Computed values

When TaMoGeSi3 (space group Amm2) (-1.5% biaxial strain in the (001) plane) is calculated with PET-OMAD-S (machine-learned potential), the total energy per atom referenced to zero strain is 7.524 meV/atom and the mean in-plane stress σ_∥ (positive = tensile) is -5.772 GPa.
When a sheet of ScGe2SbS5 (+1.5% biaxial strain in its plane) is calculated with MACE-MPA-0 (machine-learned potential), the total energy per atom referenced to zero strain is 2.787 meV/atom and the mean in-plane 2D stress (positive = tensile) is 2.054 N/m.
When ferroelectric LiTaO3 (space group R3c) (-0.8% uniaxial strain along [0001]) is calculated with PET-OMat-S (machine-learned potential), the total energy per atom referenced to zero strain is 0.426 meV/atom and the uniaxial stress σ (positive in tension) is -1.632 GPa.
We ran PET-OMat-S+D3(BJ) (machine-learned potential) on orthorhombic ordered W0.75Mo0.25SeTe (space group Pmm2) (uniaxial ε_[001] = -3%, ε_⊥ = 0) and found that its total energy per atom referenced to zero strain is 9.279 meV/atom and its uniaxial stress σ (positive in tension) is -4.634 GPa.
We ran PET-MAD-S 1.6 (machine-learned potential) on tetragonal tin monophosphide (-2% biaxial strain parallel to (001)) and found that its total energy per atom referenced to zero strain is 11.56 meV/atom and its mean in-plane stress σ_∥ (positive = tensile) is -4.324 GPa.
When monoclinic ordered SnS0.75Se1.25 (space group Cm) (under biaxial strain of -4.5% in the (010) plane, other dimensions fixed) is calculated with DFT-LDA, the total energy per atom referenced to zero strain is 38.56 meV/atom and the mean in-plane stress σ_∥ (positive = tensile) is -6.698 GPa.
When tetragonal ordered Hf0.75Zr0.25O2 (space group P-4m2) (+1.6% biaxial strain parallel to (110)) is calculated with PET-OMat-S (machine-learned potential), the total energy per atom referenced to zero strain is 6.580 meV/atom and the mean in-plane stress σ_∥ (positive = tensile) is 5.531 GPa.
We ran SevenNet-l3i5 (machine-learned potential) on rhombohedral Bi1 Fe2 O6 Ti1 (space group R3) (+1.5% biaxial strain parallel to (0001)) and found that its total energy per atom referenced to zero strain is 4.233 meV/atom and its mean in-plane stress σ_∥ (positive = tensile) is 3.720 GPa.
When trigonal Cd2 Mg1 Se1 Te2 (space group P3m1) (+1% biaxial strain parallel to (0001)) is calculated with SevenNet-l3i5+D3(BJ) (machine-learned potential), the total energy per atom referenced to zero strain is 1.353 meV/atom and the mean in-plane stress σ_∥ (positive = tensile) is 0.672 GPa.
We ran r2SCAN+D3(BJ) on α-SnO (space group P4/nmm) (-2% biaxial strain in the (001) plane) (remark: doubtful) and found that its total energy per atom referenced to zero strain is 9.121 meV/atom.
We ran PBE+D3(BJ) on hexagonal tungsten disulfide (space group P63/mmc) (under biaxial strain of +2% in the (0001) plane, other dimensions fixed) and found that its total energy per atom referenced to zero strain is 12.77 meV/atom and its mean in-plane stress σ_∥ (positive = tensile) is 5.638 GPa.
When tetragonal Br1 Ca2 Cl1 H2 (space group P4mm) (-3% biaxial strain parallel to (001)) is calculated with optB88-vdW, the total energy per atom referenced to zero strain is 6.864 meV/atom and the mean in-plane stress σ_∥ (positive = tensile) is -2.075 GPa.
We ran PW91 on a two-dimensional (2D) nanosheet of ordered InTe0.5Se0.5 (in-plane uniaxial ε = +2%, ⊥ shortest lattice translation) and found that its total energy per atom referenced to zero strain is 2.158 meV/atom and its uniaxial stress as force per unit width (positive for tension) is 0.842 N/m.
We ran DFT (PBE) on cubic Cs1 O1 Rb1 (space group F-43m) (-1% biaxial strain parallel to (001)) and found that its total energy per atom referenced to zero strain is 1.121 meV/atom and its mean in-plane stress σ_∥ (positive = tensile) is -0.621 GPa.
We ran DFT (PBEsol) on monoclinic In6 Se7 (space group P21/m) (under biaxial strain of -2.25% in the (100) plane, other dimensions fixed) and found that its total energy per atom referenced to zero strain is 8.177 meV/atom and its mean in-plane stress σ_∥ (positive = tensile) is -2.396 GPa.
We ran EAM (force field) on monoclinic Co5 Fe7 Ni2 (space group P2/m) (+1% biaxial strain parallel to (001)) and found that its total energy per atom referenced to zero strain is 1.211 meV/atom and its mean in-plane stress σ_∥ (positive = tensile) is 1.708 GPa.
When monoclinic ordered ZnGe0.5Si0.5N2 (space group Pc) (uniaxial ε_[001] = -1.5%, ε_⊥ = 0) is calculated with PET-OMat-S (machine-learned potential), the total energy per atom referenced to zero strain is 2.412 meV/atom and the uniaxial stress σ (positive in tension) is -4.660 GPa.
We ran GFN1-xTB (tight binding) on orthorhombic As1 B4 N3 (space group Pmm2) (+0.5% biaxial strain parallel to (100)) and found that its total energy per atom referenced to zero strain is 0.850 meV/atom and its mean in-plane stress σ_∥ (positive = tensile) is 3.533 GPa.
When hexagonal Ge6 Mn6 Sc1 (space group P6/mmm) (uniaxial ε_[1-100] = +3%, ε_⊥ = 0) is calculated with PET-OMat-S (machine-learned potential), the total energy per atom referenced to zero strain is 9.658 meV/atom and the uniaxial stress σ (positive in tension) is 6.998 GPa.
When trigonal Ge3 Si1 Sn2 (space group P3m1) (under biaxial strain of +1.5% in the (0001) plane, other dimensions fixed) is calculated with PET-OMAD-S (machine-learned potential), the total energy per atom referenced to zero strain is 4.731 meV/atom and the mean in-plane stress σ_∥ (positive = tensile) is 1.872 GPa.
We ran DFT (PBE) on monoclinic Al1 Ga2 O12 P3 (space group C2) (uniaxially strained by +1% along [010]) and found that its total energy per atom referenced to zero strain is 0.101 meV/atom and its uniaxial stress σ (positive in tension) is 0.532 GPa.
When monoclinic Ge1 Hf2 N8 Si2 Zr1 (space group C2) (uniaxially strained by +1% along [010]) is calculated with PET-OMAD-S (machine-learned potential), the total energy per atom referenced to zero strain is 0.568 meV/atom and the uniaxial stress σ (positive in tension) is 1.591 GPa.
When monoclinic ordered Sn0.5Ge0.5Se2 (space group P2/m) (uniaxially strained by -1% along [001]) is calculated with DFT-LDA, the total energy per atom referenced to zero strain is 0.634 meV/atom and the uniaxial stress σ (positive in tension) is -0.965 GPa.
We ran EDIP (force field) on BC8 silicon (-1% biaxial strain parallel to (001)) and found that its total energy per atom referenced to zero strain is 0.695 meV/atom and its mean in-plane stress σ_∥ (positive = tensile) is -0.614 GPa.